Simulation summary

Pd [Fm-3m]
functional: LDA
rigidity modulus μ of the isotropic aggregate: 56.1 GPa
orientation-averaged Young's modulus: 156 GPa
Poisson coefficient ν in the isotropic approximation: 0.386
elastic stiffness constant C11: 274 GPa
elastic stiffness constant C12: 205 GPa
elastic stiffness constant C13: 205 GPa
measured: shear modulus 43 GPa (polycrystal, 298 K, coarse-grained, ultrasonic), Young's modulus 117 GPa (fcc), Poisson's ratio 0.39 (296 K, annealed), C11 234.1 GPa (0 K, adiabatic), C12 176.1 GPa (fcc, 0 K)